DFT results

We ran r²SCAN on Sr2ZnP2 (Pmmn) and found that its formation energy is -1.1 eV/atom.
When NaGeP (R3m) is calculated with r²SCAN, the formation energy is -0.3 eV/atom.
We ran r²SCAN+rVV10 on AlInZnS<sub>4</sub> (I-4, No. 82) and found that its formation energy is -1.0 eV/atom.
We ran r²SCAN on MnNiF<sub>6</sub> (R-3, No. 148) and found that its formation energy is -2.5 eV/atom.
When Ba<sub>3</sub>N<sub>4</sub> (C2, No. 5) is calculated with r²SCAN+rVV10, the formation energy is -0.7 eV/atom.
When Y<sub>2</sub>SbO<sub>2</sub> (I4/mmm, No. 139) is calculated with r²SCAN+rVV10, the formation energy is -3.0 eV/atom.
We ran r²SCAN on SrPbC<sub>2</sub>O<sub>6</sub> (Pm, No. 6) and found that its formation energy is -2.0 eV/atom.
When scheelite-type SmAsO<sub>4</sub> is calculated with r²SCAN, the formation energy is -2.6 eV/atom.
We ran r²SCAN on TaUFrO<sub>6</sub> (P2<sub>1</sub>, No. 4) (non-spin-polarized) and found that its formation energy is -3.1 eV/atom.
We ran r²SCAN on CuIn2P5 (I-4) and found that its formation energy is -0.2 eV/atom.
When Al<sub>3</sub>Pd<sub>2</sub>Y (P6/mmm, No. 191) is calculated with r²SCAN, the formation energy is -0.9 eV/atom.
We ran r²SCAN+rVV10 on Na3OCl (Pm-3m) and found that its formation energy is -1.7 eV/atom.
We ran r²SCAN on ZnAu2SiO4 (P42/nnm) and found that its formation energy is -1.5 eV/atom.
When Ga<sub>4</sub>CoTi<sub>5</sub> (P4/mmm, No. 123) is calculated with r²SCAN, the formation energy is -0.5 eV/atom.
We ran r²SCAN+rVV10 on Ge<sub>2</sub>SiO<sub>7</sub>B (P1, No. 1) and found that its formation energy is -2.2 eV/atom.
When Cs2TlSbI6 (R-3) is calculated with r²SCAN+rVV10, the formation energy is -1.0 eV/atom.
When BeCdSiO<sub>4</sub> (I-4, No. 82) is calculated with r²SCAN, the formation energy is -2.5 eV/atom.
When ordered LiBa<sub>0.5</sub>Sr<sub>0.5</sub>Bi (P-6m2, No. 187) is calculated with r²SCAN+rVV10, the formation energy is -1.0 eV/atom.
When BiSrCsCl<sub>6</sub> (P312, No. 149) is calculated with r²SCAN+rVV10, the formation energy is -2.0 eV/atom.
When AlLi<sub>3</sub> (Fm-3m, No. 225) is calculated with r²SCAN, the formation energy is -0.1 eV/atom.
When Cu<sub>2</sub>GeSe<sub>4</sub> (I-42m, No. 121) is calculated with r²SCAN, the formation energy is -0.2 eV/atom.
We ran r²SCAN+rVV10 on spinel Ga<sub>2</sub>ZnO<sub>4</sub> (Fd-3m, No. 227) and found that its formation energy is -2.1 eV/atom.
We ran rev-vdW-DF2 on GaLaOI<sub>2</sub> (P4/nmm, No. 129) and found that its formation energy is -1.9 eV/atom.
We ran r²SCAN+rVV10 on Be<sub>2</sub>KH<sub>2</sub>F<sub>3</sub> (P31m, No. 157) and found that its formation energy is -2.1 eV/atom.
When Al<sub>2</sub>Zn<sub>3</sub>PdMg<sub>3</sub> (P-62m, No. 189) is calculated with r²SCAN, the formation energy is -0.2 eV/atom.
When AlZn<sub>7</sub> (R-3m, No. 166) is calculated with r²SCAN, the formation energy is 0.0 eV/atom.
When Pd<sub>5</sub>Th<sub>3</sub> (P-62m, No. 189) is calculated with r²SCAN+rVV10, the formation energy is -0.9 eV/atom.
We ran r²SCAN+rVV10 on GaHgTl<sub>2</sub>Te<sub>5</sub> (Imm2, No. 44) and found that its formation energy is -0.2 eV/atom.
We ran r²SCAN on HB<sub>4</sub>O<sub>5</sub>F<sub>3</sub> (P2<sub>1</sub>, No. 4) and found that its formation energy is -2.5 eV/atom.
We ran r²SCAN+rVV10 on Na2ZnSe2 (Ibam) and found that its formation energy is -1.1 eV/atom.
When InScS<sub>2</sub> (R-3m, No. 166) is calculated with optB86b-vdW, the formation energy is -1.4 eV/atom.
When PtLiAs (F-43m, No. 216) is calculated with r²SCAN, the formation energy is -0.5 eV/atom.